Computed values

Au-covered Ir(111) was studied in our DFT code (PBE), where its d-band center equals -3.72 eV, its lowest energy of exchange with the subsurface layer equals 1.48 eV, its OH adsorption energy relative to the scaling line equals 0.16 eV and its overpotential η of oxygen reduction equals 0.784 V.
Within our DFT code (PBE), the Rh₃Au overlayer on Rh(111) (+2% strain, 200 °C) is found to have a d-band center of -1.80 eV, a lowest energy of exchange with the subsurface layer of 0.93 eV, a C-O bond stretching frequency of CO in the on-top position of 2028 cm⁻¹, a desorption temperature of 547 K and a surface coverage of adsorbed CO of 0.50 ML.
the Pd₃Ag/Ag/Pd(111) slab strained by −2% and held at 20 °C was studied in VASP (RPBE), where its d-band center equals -1.44 eV, its lowest energy of exchange with the subsurface layer equals 0.03 eV, its adsorption energy (ΔE_ads) for CO equals -1.53 eV and its surface coverage of adsorbed CO equals 0.48 ML.
the Pt₃Sn overlayer on Pt(111) (−2% strain, 160 °C) was studied in our DFT code (PBE), where its d-band center equals -2.41 eV, its lowest energy of exchange with the subsurface layer equals 0.46 eV, its adsorption energy (ΔE_ads) for CO equals -1.53 eV and its metal–CO stretching wavenumber at the top site equals 496 cm⁻¹.